Calculated properties

compound  symmetry  system  method  maximum distance from Cl to its first-shell neighbors [Å]  average transverse strain [%]
monoclinic HfZrBr₄Cl₄  P2  uniaxial strain ε = -1.5% along [100]  PBE+D3(BJ)  2.647  0.371